First-principles data

- CuNCO [Pm, #6]: rev-vdW-DF2 (remark: without LO-TO splitting) ω_max(Γ) 2113 1/cm
- SiC2N4 [Pn-3m], +3% biaxial strain in the (001) plane, other dimensions held: CHGNet 0.3.0 (machine-learned potential) total energy per atom referenced to zero strain 19.28 meV per atom, average in-plane stress (σ_xx + σ_yy)/2 (tensile > 0) 4.548 GPa
- ordered PbS0.8Se0.2 [I4/m, #87]: DFT (PBEsol) volume per atom 26.2 Å³/atom
- Cr2TiTaN4 [Cm, #8]: r2SCAN meta-GGA volume per atom 9.6 Å³/atom